r2SCAN+rVV10 predicts that the etch step (*O)SiF3 + Cl(g) → *O• + SiClF3(g) (Cl• breaking the last Si-O back bond, from the Si side; once the site has reacted with 2 HF) on α-cristobalite SiO2(101) with 4.9 F per nm² (1.63 nm² cell) (remark: this method missed its lab check on barriers; semilocal DFT tends to lower or remove radicals' barriers; without the halogen atom's spin-orbit coupling) has a transition state energy with respect to the separated reactants of 1.12 eV.